First-principles data

hexagonal rubidium magnesium trifluoride [No. 194] / r2SCAN + SOC / SOC-induced valence-band spin splitting: 0.00 meV / valence-band spin-splitting constant: 0.00 eV Å / spin splitting Δ_CB: 0.00 meV / conduction-band spin-splitting constant α: 0.00 eV Å
BaAu4As2 [No. 12] / r2SCAN+rVV10 / worst-axis ρ_0λ: 115 ×10⁻¹⁶ Ω m²